Compound	Symmetry	System	Method	Remark	Result
Ca3InAs2N	Immm	holes	r2SCAN + spin-orbit coupling	The undoped crystal's own electrons and holes change the coefficient by 10 μV/K or more up to 10¹⁹ per cm³ at 300 K, up to 10²⁰ at 600 K and up to 10²⁰ at 900 K, and the second set's often at heavier doping and lower temperature too. Those values, of which some even have their sign reversed, hang on the gap, and on giving electrons and holes the same relaxation time. r2SCAN usually makes a gap too narrow. HSE06 gives these bands a gap of 0.02 eV	highest power factor over relaxation time (with a coefficient of at least 100 microvolt per K, 300 K) 3.7 ×10¹⁰ W/(m K² s); highest power factor over relaxation time (with a coefficient of at least 100 microvolt per K, 600 K) 20 ×10¹⁰ W/(m K² s)
triclinic HfZr3O8	P1	-	DFT (r2SCAN)	signs depend on the cell's orientation	second-harmonic coefficient (d14) 0.17 pm/V; second-harmonic coefficient (d12) 0.11 pm/V; second-harmonic coefficient (d32) 0.06 pm/V; second-harmonic coefficient (d13) 0.05 pm/V